DFT results

r2SCAN+rVV10 predicts that the reaction HfCp(NMe2)3 → Hf(C5H5)(NMe2)2* + NMe2* (HfCp(NMe2)3 = (cyclopentadienyl)tris(dimethylamido)hafnium) at a full inhibitor layer of methanethiol (bound by MeSH → CH3S* + ½ H2; 6.3 per nm²), less one molecule per cell, on clean (0001) facet of Ru (1.57 nm² cell) (remark: the inhibitors move aside, over an unknown barrier) has a TS bond length of the reacting Hf–N pair of 3.09 Å and a TS bond length of the reacting N–Ru pair of 2.08 Å.